{"compound": "gaseous MoCp(OMe)2", "system": "name: (cyclopentadienyl)dimethoxomolybdenum", "method": "ωB97M-V//ωB97X-D3(BJ)", "spin multiplicity of the ground state": 2}
{"compound": "gaseous Zr(SH)3⁻", "system": "rearranged, anion of: tris(sulfanyl)zirconium", "method": "ωB97M-V//ωB97X-D3(BJ)", "spin multiplicity of the ground state": 1}
{"compound": "gaseous BBr2⁻", "system": "anion of: boron dibromide", "method": "ωB97M-V//ωB97X-D3(BJ)", "spin multiplicity of the ground state": 1}
{"compound": "gaseous Mo(C2H4)⁺", "system": "cation of: (ethylene)molybdenum", "method": "ωB97M-V//ωB97X-D3(BJ)", "spin multiplicity of the ground state": 6}